Calculated properties

rhombohedral YAgTeS (R-3m) | r2SCAN+rVV10 | bulk over shear modulus 3.18 | longitudinal sound speed 3.99 km/s | transverse sound speed 1.88 km/s | mean sound speed 2.11 km/s | Debye temperature 214 K | minimum lattice thermal conductivity 0.50 W/(m K)
rhombohedral sodium lithium vanadium bromide (NaLi2VBr6) (R3) | r2SCAN+U+rVV10 | volume 24.5 Å³ per atom
orthorhombic SrRu2Al10 intermetallic (Cmcm) | r²SCAN | interband ε2 (0.5 eV) 48 | interband ε2 (0.75 eV) 35 | interband ε2 (1 eV) 26 | interband ε2 (1.25 eV) 23 | interband ε2 (1.5 eV) 23 | interband ε2 (2 eV) 31
KZr2F8 (C2/m) | r²SCAN | bulk modulus 88 GPa
SrCa3Ru4O12 (Pm) | r²SCAN | elastic constant (C44) 83.4 GPa | elastic constant (C55) 108 GPa | elastic constant (C66) 67.7 GPa | elastic constant (C15) 4.5 GPa | elastic constant (C25) 0.8 GPa | elastic constant (C35) 2.5 GPa
monoclinic CuAu2Zn6 intermetallic (C2/m) | r²SCAN | mean Bader charge (Cu) 0.09 e | mean Bader charge (Au) -0.89 e | mean Bader charge (Zn) 0.28 e
monoclinic scandium nickel carbide (Sc4Ni3C5) (C2/m) | r²SCAN | unscreened plasma energy of free electrons 2.30 eV | least unscreened plasma energy over polarisations 1.65 eV | lowest plasmon 14.15 eV | sunlight absorbed by an opaque piece 50 % | daylight through a 10 nm film 38 % | width of hyperbolic range 0.00 eV
YHfRh2 (P4/mmm) | r²SCAN | field gradient Vzz (Rh) 2.88 ×10²¹ V/m² | field gradient's asymmetry (Rh) 0.01